First-principles data

r2SCAN meta-GGA run on Ba3RuP3 (C2/m) finished: ρ = 5.08 g/cc, energy relative to the most stable decomposition products = 110 meV atom⁻¹, cohesive energy (E_coh) = 4.32 eV per atom, DOS at EF = 0.17 per eV per atom
r2SCAN+U run on GaTiIrO5 (Cc) finished: ρ = 7.67 g/cc
r2SCAN meta-GGA run on BaZrN2 (I-42d) finished: ρ = 5.48 g/cc, energy relative to the most stable decomposition products = 83 meV atom⁻¹, cohesive energy (E_coh) = 5.78 eV per atom
r2SCAN meta-GGA run on Mn7C (R-3) finished: ρ = 6.40 g/cc, energy relative to the most stable decomposition products = 53 meV atom⁻¹, cohesive energy (E_coh) = 3.77 eV per atom, DOS at EF = 0.80 per eV per atom
r2SCAN meta-GGA run on LaNbSn2 (Amm2) finished: ρ = 7.19 g/cc, energy relative to the most stable decomposition products = 74 meV atom⁻¹, cohesive energy (E_coh) = 4.76 eV per atom, DOS at EF = 0.60 per eV per atom
r2SCAN+rVV10 run on BiGaO2 (P1) finished: ρ = 8.02 g/cc, energy relative to the most stable decomposition products = 73 meV atom⁻¹, cohesive energy (E_coh) = 4.38 eV per atom, DOS at EF = 0.00 per eV per atom
r2SCAN+rVV10 run on Sc2SnS4 (Cmc21) finished: ρ = 3.74 g/cc, cohesive energy (E_coh) = 5.16 eV per atom
r2SCAN meta-GGA run on ScPt3Al (Cmmm) finished: ρ = 14.06 g/cc, energy relative to the most stable decomposition products = 65 meV atom⁻¹, cohesive energy (E_coh) = 6.06 eV per atom, DOS at EF = 0.24 per eV per atom
B3LYP run on terbium titanate (Tb2Ti2O7) (C2/m) finished: ρ = 5.20 g/cc [measured: Tb2Ti2O7 (Fd-3m): density = 6700 kg/m³]
r2SCAN meta-GGA run on Co3Rh5 (Amm2) finished: ρ = 11.12 g/cc, energy relative to the most stable decomposition products = 35 meV atom⁻¹, cohesive energy (E_coh) = 5.16 eV per atom, DOS at EF = 0.75 per eV per atom
r2SCAN+rVV10 run on Ti3PtP2 (Cmcm) finished: ρ = 7.11 g/cc, energy relative to the most stable decomposition products = 70 meV atom⁻¹, cohesive energy (E_coh) = 5.83 eV per atom, DOS at EF = 0.61 per eV per atom
r2SCAN+rVV10 run on TiO2(CO2) (P-1) finished: ρ = 2.58 g/cc, energy relative to the most stable decomposition products = 35 meV atom⁻¹, cohesive energy (E_coh) = 6.35 eV per atom